Calculated properties

HSE06 predicts that Mg3ZnW4O16 (C2) has a formation energy of -2.34 eV per atom.
AM05 predicts that Ta2W5 (C2/m) (remark: doubtful: it includes the strain energy of another functional's geometry) has a formation energy of -0.09 eV per atom.
HSE06 predicts that CrMn3Te8 (R-3m) (remark: doubtful: it includes the strain energy of another functional's geometry) has a formation energy of -0.34 eV per atom.
HSE06 predicts that Cs6BiSbTe6 (R3m) has a formation energy of -0.88 eV per atom.
WC predicts that RbK3C4O4 (Amm2) (remark: doubtful: it includes the strain energy of another functional's geometry) has a formation energy of -0.82 eV per atom.
PBEsol predicts that Ni2ZnAl2 (P4/mbm) has a formation energy of -0.45 eV per atom.
WC predicts that SrLa2 (P-3m1) (remark: doubtful: it includes the strain energy of another functional's geometry) has a formation energy of 0.12 eV per atom.
WC gives Sc5Pd4Al (P4/mmm) (remark: doubtful: it includes the strain energy of another functional's geometry) a formation energy of -0.83 eV per atom.
MACE-MPA-0 (machine-learned potential) predicts that Ba2N6BrCl (Pm) has a formation energy of -0.97 eV per atom.
HSE06 gives Y2Te3 (Fddd) a formation energy of -1.71 eV per atom.
PET-OMAD-S (machine-learned potential) predicts that K4Cd2PbSn (Amm2) has a formation energy of -0.19 eV per atom.
r²SCAN gives Ba2Y2AgAuTe6 (Amm2) a formation energy of -1.48 eV per atom.